First-principles data

With WC, we obtain for trigonal Ni₂In₃ in P-3m1, trigonal (+1.5% strain along [11-20], no Poisson relaxation) a DOS within ~0.2 eV of EF of 0.350 states/eV per atom.
With PET-OMat-S (machine-learned potential), we obtain for BaCaCuZn4Ge3 in P-4m2 (-1.5% biaxial strain in the (001) plane) a strain energy Es of 1.723 meV atom⁻¹ and a mean in-plane stress σ∥ (positive = tensile) of -0.970 GPa.